Computed values

With r2SCAN+rVV10, we obtain for one H2 molecule in amorphous Si42C10O64 cell representing H-free SiOC with 9 at.% C (remark: not checked against measurements; the glass is a bond-switching model) an activation energy for permeation, from the gas phase to the top of the easiest path through the glass (median of 5 cells) of 0.13 eV, a zero-point-corrected permeation barrier (maximum along the most favorable pathway through the glass, referenced to the isolated gas-phase species, median of 5 simulation cells) of 0.25 eV, a median diffusion activation energy E_D (5 cells, maximum along the most favourable pathway through the glass, measured from the most stable site) of 0.26 eV and a median ZPE-corrected diffusion barrier over 5 cells, from the most stable site to the highest point of the easiest path through the amorphous network of 0.33 eV. Calculations on one NO molecule in amorphous SiN:H containing 20 at.% hydrogen (modeled as Si44N62H26) (at the migration bottleneck of one model cell, inside a ring containing 9 Si and 9 N, centre 1.69 Å from the nearest atom of the guest-free glass, minimum guest–host distance 1.93 Å (O–H)) with rev-vdW-DF2 on r2SCAN+rVV10 geometries (remark: not checked against measurements; the glass is a bond-switching model; the search can miss sites where the gas takes an electron or reacts; for the intact gas, which may also react with the glass) yield a bottleneck energy of the easiest permeation path through the glass, relative to the permeant in vacuum of 0.62 eV. With r2SCAN+rVV10, we obtain for one Ne atom in amorphous HfSiO4 (at one cell's bottleneck, in a ring of 4 Hf, 2 Si and 6 O atoms, centred 1.99 Å from the nearest atom of the undisturbed glass, closest contact Ne to O 2.41 Å) (remark: not checked against measurements; a learned potential made the glass) a bottleneck energy of the easiest permeation path through the glass, relative to the permeant in vacuum of 0.43 eV, a bottleneck energy of the easiest diffusion path through the glass, relative to the most stable site of 0.60 eV and a ZPE correction to the permeation barrier of 0.03 eV. With r2SCAN on r2SCAN+rVV10 geometries, we obtain for one He atom in carbon-doped oxide (SiCOH) with two CH3 for every three Si (amorphous Si27C18O45H54 model) (diffusion bottleneck in a single cell, its center 1.77 Å from the closest atom of the guest-free glass, closest contact d(He–H) = 2.18 Å) (remark: not checked against measurements; the glass is a bond-switching model) a bottleneck energy of the easiest permeation path through the glass, relative to the permeant in vacuum of 0.12 eV and a bottleneck energy of the easiest diffusion path through the glass, relative to the most stable site of 0.12 eV.